Crystal	Space group	Case	Functional	Remark	Nearest-neighbor Pt-F distance (charge state -1) [Å]	Pt displacement from the ideal lattice site, charge state -1 [Å]	Nearest-neighbor Pt-F distance (charge state -2) [Å]	Pt displacement from the ideal lattice site, charge state -2 [Å]	Nearest-neighbor Pt-F distance (charge state -4) [Å]	Pt displacement from the ideal lattice site, charge state -4 [Å]
rutile MgF2	P4_2/mnm, No. 136	point defect Pt_Mg	hybrid DFT (HSE06)	this charge state isn't settled	2.13	0.00	1.97	1.16	2.56	1.71